Calculated properties

RPBE run on CoAl in Pm-3m, equitriaxial tensile stress state finished: hydrostatic tensile stress (at 0.8% mean linear strain) = 3.85 GPa, hydrostatic tensile stress (at 2% mean linear strain) = 8.86 GPa, hydrostatic tensile stress (at 4% mean linear strain) = 15.4 GPa, hydrostatic tensile stress (at 6% mean linear strain) = 20.1 GPa, hydrostatic tensile stress (at 8% mean linear strain) = 23.7 GPa, hydrostatic tensile stress (at 10% mean linear strain) = 25.9 GPa